## amorphous SiO2 with 4.1 OH per nm², AlCl3 adsorbed on a full inhibitor layer of (dimethylamino)trimethylsilane (bound by SiMe3(NMe2) + H* → SiC3H9* + C2H7N; 2.8 per nm²), 1.45 nm² cell
ωB97M-V//r2SCAN+rVV10 results
remark: not checked against measurements; one patch of a glass that a learned potential made; the slab has a lower form
adsorption energy of the intact molecule, negative when bound: -0.87 eV

## clean TiN(100) surface, tricarbonyl(cycloheptatriene)molybdenum adsorbed, 1.16 nm² cell
RPBE//r2SCAN+rVV10 results
remark: not checked against measurements; the adsorbed molecule has a nearly broken bond
adsorption energy of the intact molecule, negative when bound: 0.48 eV

## bare W(110) slab, (tert-butylimido)tris(dimethylamido)tantalum adsorbed on a full inhibitor layer of aniline (bound by aniline → C6H6N* + ½ H2; 2.0 per nm²), less one molecule per cell,, 1.48 nm² cell
optB88-vdW//r2SCAN+rVV10 results
remark: not checked against measurements
adsorption energy of the intact molecule, negative when bound: -2.14 eV

## bare Cu(111) slab, H2O adsorbed on a full inhibitor layer of ethanol (bound by EtOH → C2H5O* + ½ H2; 4.7 per nm²), 1.48 nm² cell
RPBE//r2SCAN+rVV10 results
remark: r2SCAN+rVV10 missed its lab check on layers' densities and losses; includes a rearrangement of the surface
adsorption energy of the intact molecule, negative when bound: 0.13 eV

## bare Mo(110), MoCl5 adsorbed on a full inhibitor layer of CF3COOH (bound by CF3COOH → C2OF3* + O* + ½ H2; 3.9 per nm²), less one molecule per cell,, 1.54 nm² cell
r2SCAN+rVV10 results
remark: not checked against measurements; the inhibitors move aside, over an unknown barrier
adsorption energy of the intact molecule, negative when bound: -2.51 eV

## a-Ta$_2$O$_5$ (4.7 OH/nm²), tricarbonyl(trimethylenemethane)ruthenium adsorbed on a full inhibitor layer of acetylacetone (enol) (bound by Hacac + OH* → C5H7O2* + H2O; 3.1 per nm²), less one molecule per cell,, 1.27 nm² cell
HSE06-D3(BJ)//r2SCAN+rVV10 results
remark: not checked against measurements; one patch of a glass that a learned potential made; the slab has a lower form
adsorption energy of the intact molecule, negative when bound: -0.95 eV

## a-Al$_2$O$_3$ (7.2 OH/nm²), bis(ethylcyclopentadienyl)ruthenium adsorbed on a full inhibitor layer of bis(dimethylamino)dimethylsilane (bound by SiMe2(NMe2)2 + H* → SiC4H12N* + C2H7N; 1.8 per nm²), 1.11 nm² cell
r2SCAN+rVV10 results
remark: not checked against measurements; one patch of a glass that a learned potential made; the slab has a lower form
adsorption energy of the intact molecule, negative when bound: -0.71 eV

## a-Si$_3$N$_4$ with 4.3 NH$_2$/nm² and 4.3 NH/nm², RuO4 adsorbed on a full inhibitor layer of octylphosphonic acid (bound by OctPO3H2 + NH2* → PC8H18O3* + NH3; 4.3 per nm²), less one molecule per cell,, 1.16 nm² cell
rev-vdW-DF2//r2SCAN+rVV10 results
remark: not checked against measurements; one patch of a glass that a learned potential made; the reference layer relaxed to a lower form; the slab has a lower form
adsorption energy of the intact molecule, negative when bound: -0.30 eV

## bare Ru(0001) slab, (benzene)(1,3-cyclohexadiene)ruthenium adsorbed on a full inhibitor layer of (dimethylamino)trimethylsilane (bound by SiMe3(NMe2) → SiC5H14N* + ½ H2; 1.9 per nm²), less one molecule per cell,, 1.57 nm² cell
r2SCAN+rVV10 results
remark: not checked against measurements
adsorption energy of the intact molecule, negative when bound: -1.98 eV

## amorphous HfO2 with 6.7 OH per nm², dichlorobis(cyclopentadienyl)hafnium adsorbed on a full inhibitor layer of bis(dimethylamino)dimethylsilane (bound by SiMe2(NMe2)2 + H* → SiC4H12N* + C2H7N; 1.7 per nm²), 1.19 nm² cell
ωB97M-V//r2SCAN+rVV10 results
remark: not checked against measurements; one patch of a glass that a learned potential made
adsorption energy of the intact molecule, negative when bound: -0.79 eV

## amorphous TiO2 with 4.1 OH per nm², MoO2Cl2 adsorbed on a full inhibitor layer of bis(dimethylamino)dimethylsilane (bound by SiMe2(NMe2)2 + H* → SiC4H12N* + C2H7N; 2.0 per nm²), less one molecule per cell,, 1.46 nm² cell
r2SCAN+rVV10 results
remark: not checked against measurements; one patch of a glass that a learned potential made
adsorption energy of the intact molecule, negative when bound: -1.07 eV

## Si(100)-(2×1):H with one H per dimer atom, PCl3 adsorbed, 1.18 nm² cell
r2SCAN+rVV10 results
remark: not checked against measurements
adsorption energy of the intact molecule, negative when bound: -0.32 eV